DFT results

| compound | case | theory | remark | energy relative to the polar Pca21 film [meV per formula unit] |
|---|---|---|---|---|
| Ce:HfO$_2$ in the antipolar Pbca phase, 6.25 cation% Ce | +1% biaxial strain relative to the polar phase's (111) plane, lowest-energy orientation for this phase, one Hf$_{30}$Ce$_2$O$_{64}$ SQS cell | PBEsol | not checked against measurements | -10.0 |
| orthorhombic antipolar ZrO$_2$ (space group No. 61, Pbca) containing barium on 3.12% of its cation sites and charge-balancing oxygen vacancies on 1.56% of its O sites | -1% biaxial strain relative to the polar phase's (001) plane, lowest-energy orientation for this phase, one Zr$_{31}$BaO$_{63}$ SQS cell | HSE06 on r2SCAN+rVV10 geometries | not checked against measurements | -14.6 |
| orthorhombic antipolar Hf$_{0.5}$Zr$_{0.5}$O$_2$ (space group No. 61, Pbca) containing gadolinium on 6.25% of its cation sites and charge-balancing oxygen vacancies on 1.56% of its O sites | +3% biaxial strain relative to the polar phase's (111) plane, lowest-energy orientation for this phase, one Hf$_{15}$Zr$_{15}$Gd$_2$O$_{63}$ SQS cell | r2SCAN+rVV10 | not checked against measurements | -13.5 |
| tetragonal (P42/nmc) ZrO2 with Ti on 6.25% of the cation sites | clamped to the polar phase's (111) plane at 0% biaxial strain, in its own lowest orientation, one quasi-random Zr30Ti2O64 cell | LDA | the same calculation in r2SCAN+rVV10 missed its lab check | 11.1 |